First-principles data

compound	symmetry	case	theory	result
Zr2TaC3	P-3m1	(10-10) surface, 11.2 Å film	PET-OMat-S (machine-learned potential)	γ_surf 3.1 J m⁻²
monoclinic Li2ZrO3	-	-	rigid-ion Morse (force field)	mean atomic volume 10 Å³ per atom